Computed values

r2SCAN meta-GGA predicts that BaTi6O13 (P-1, #2) has a Ba RMS displacement per axis at 0 K of 0.040 Å, a Ti RMS displacement per axis at 0 K of 0.041 Å and an O RMS displacement per axis at 0 K of 0.055 Å.